the gas-phase protolysis Rh(CH2CHCH2)3 + CH3C(O)OH → Rh(CH2CHCH2)2(CH3C(O)O) + CH3CHCH2
functional: ωB97X-D3(BJ)
ΔS of reaction at 1 bar and 298 K: 7.9 J/(mol K)
vibrational zero-point term in ΔrH: -3.6 kJ/mol

the gas-phase reaction Hf(CH3O)3Cp + Si(NH2)4 → Hf(CH3O)2(NH2)Cp + Si(NH2)3(OCH3), second reactant: a molecular model of an amino group; surface modeled: silicon nitride
functional: ωB97X-D3(BJ)
ΔS of reaction at 1 bar and 298 K: 24.6 J/(mol K)

the gas-phase oxidative addition Rh(C2H4)Cp + SiHCl3 → RhH(SiCl3)(C2H4)Cp
functional: ωB97X-D3(BJ)
ΔS of reaction at 1 bar and 298 K: -179.8 J/(mol K)
vibrational zero-point term in ΔrH: 8.1 kJ/mol

gas-phase oxidative addition Rh(EtCp)(CO) + SiH2Cl2 → Rh(SiH2Cl)(EtCp)Cl(CO)
functional: ωB97X-D3(BJ)
ΔS of reaction at 1 bar and 298 K: -187.8 J/(mol K)
vibrational zero-point term in ΔrH: 8.5 kJ/mol

gas-phase abstraction by NH2 from the copper amidinate Cu(iPr-amd), yielding Cu(CH3CH(CH3)NC(CH3)NC(CH3)CH3) and NH3, iPr-amd: N,N'-diisopropylacetamidinate
functional: ωB97X-D3(BJ)
ΔS of reaction at 1 bar and 298 K: 0.2 J/(mol K)
vibrational zero-point term in ΔrH: 6.4 kJ/mol

gas-phase proton-transfer reaction Ga(C2H5)2(NH2) + NH3 → Ga(C2H5)(NH2)2 + C2H6
functional: ωB97X-D3(BJ)
ΔS of reaction at 1 bar and 298 K: 22.1 J/(mol K)
vibrational zero-point term in ΔrH: 0.8 kJ/mol

gas-phase reaction Hf(OMe)3(OiPr) → Hf(OMe)3 + OiPr
functional: PBE0-D3(BJ)
remark: not checked against measurements
reaction entropy ΔSr (298 K, 1 bar): 184 J/(mol K)

the gas-phase ligand exchange Nb(CH3)2F3 + Al(CH3)3 → Nb(CH3)3F2 + Al(CH3)2F
functional: ωB97X-D3(BJ)
ΔS of reaction at 1 bar and 298 K: 8.2 J/(mol K)
vibrational zero-point term in ΔrH: -0.7 kJ/mol

gas-phase ligand exchange between SiHCl(CH3)2 and Al(CH3)3 to form SiH(CH3)3 and Al(CH3)2Cl
functional: ωB97X-D3(BJ)
ΔS of reaction at 1 bar and 298 K: -8.0 J/(mol K)
vibrational zero-point term in ΔrH: 4.0 kJ/mol

gas-phase protolysis ScCp2Cl + HBr → ScCp2Br + HCl
functional: ωB97X-D3(BJ)
ΔS of reaction at 1 bar and 298 K: -10.3 J/(mol K)
vibrational zero-point term in ΔrH: 1.2 kJ/mol

gas-phase abstraction Ni(N,N,N',N'-tetramethylethylenediamine)Cl2 + F → Ni(CH3N(CH2)CH2CH2N(CH3)CH3)Cl2 + HF, tmeda: tetramethylethylenediamine
functional: ωB97X-D3(BJ)
remark: spin-contaminated
ΔS of reaction at 1 bar and 298 K: 15.5 J/(mol K)
vibrational zero-point term in ΔrH: -8.6 kJ/mol

gas-phase proton-transfer reaction Si(NH2)3(OCH3) + NH3 → Si(NH2)4 + CH3OH
functional: ωB97X-D3(BJ)
ΔS of reaction at 1 bar and 298 K: -10.9 J/(mol K)
vibrational zero-point term in ΔrH: 3.7 kJ/mol

the gas-phase abstraction Cu(dmap)2 + H → Cu(CH3N(CH3)CH2CH(CH2)O)(dmap) + H2, dmap: 1-dimethylamino-2-propoxide
functional: ωB97X-D3(BJ)
remark: a species has a lower, rearranged form
ΔS of reaction at 1 bar and 298 K: 12.6 J/(mol K)
vibrational zero-point term in ΔrH: -5.3 kJ/mol

gas-phase ligand exchange between SiBr4 and BCl3 to form SiBr3Cl and BBrCl2
functional: ωB97X-D3(BJ)
ΔS of reaction at 1 bar and 298 K: 22.3 J/(mol K)
vibrational zero-point term in ΔrH: -0.1 kJ/mol

the gas-phase protolysis In(OH)Cl2 + H2O → In(OH)2Cl + HCl
functional: ωB97X-D3(BJ)
ΔS of reaction at 1 bar and 298 K: -9.8 J/(mol K)
vibrational zero-point term in ΔrH: -6.6 kJ/mol

gas-phase ligand exchange between RhHF5 and SiH4 to form RhH2F4 and SiH3F
functional: ωB97X-D3(BJ)
remark: a species has a lower, rearranged form; a species is a high-lying quartet, not what would really form
ΔS of reaction at 1 bar and 298 K: 21.7 J/(mol K)
vibrational zero-point term in ΔrH: -11.6 kJ/mol

gas-phase proton-transfer reaction MoO2(NH2)Cl + NH3 → MoO2(NH2)2 + HCl
functional: ωB97X-D3(BJ)
ΔS of reaction at 1 bar and 298 K: -6.3 J/(mol K)
vibrational zero-point term in ΔrH: -10.6 kJ/mol

formation of Al(CH2)(CH3)Cl and HF from Al(CH3)2Cl and a free F atom via gas-phase abstraction
functional: ωB97X-D3(BJ)
ΔS of reaction at 1 bar and 298 K: 14.5 J/(mol K)
vibrational zero-point term in ΔrH: -8.1 kJ/mol

gas-phase ligand exchange between NbH3Cl2 and SiH4 to form NbH4Cl and SiH3Cl
functional: ωB97X-D3(BJ)
ΔS of reaction at 1 bar and 298 K: 22.5 J/(mol K)
vibrational zero-point term in ΔrH: -2.6 kJ/mol

gas-phase proton-transfer reaction RhH2F4 + H2 → RhH3F3 + HF
functional: ωB97X-D3(BJ)
remark: a species has a lower, rearranged form; a species is a high-lying quartet, not what would really form
ΔS of reaction at 1 bar and 298 K: 28.6 J/(mol K)
vibrational zero-point term in ΔrH: 17.9 kJ/mol

gas-phase insertion reaction of SiHCl with SiBr4 giving SiHBrClSiBr3
functional: ωB97X-D3(BJ)
ΔS of reaction at 1 bar and 298 K: -151.0 J/(mol K)
vibrational zero-point term in ΔrH: 10.7 kJ/mol

gas-phase ligand exchange Pt(MeCp)(CH3)3 + Si2H6 → PtH(MeCp)(CH3)2 + CH3SiH2SiH3
functional: ωB97X-D3(BJ)
ΔS of reaction at 1 bar and 298 K: 21.8 J/(mol K)

the gas-phase ligand exchange Ti(N(CH3)2)3Cp + AlCl3 → Ti(N(CH3)2)3Cl + AlCpCl2
functional: ωB97X-D3(BJ)
ΔS of reaction at 1 bar and 298 K: 31.2 J/(mol K)
vibrational zero-point term in ΔrH: -1.7 kJ/mol

gas-phase reaction HCl + Si(NH2)(OSiH3)3 → NH3 + SiCl(OSiH3)3, second reactant: a molecular model of an amino group on oxide; surface modeled: silicon oxynitride
functional: ωB97X-D3(BJ)
ΔS of reaction at 1 bar and 298 K: 0.8 J/(mol K)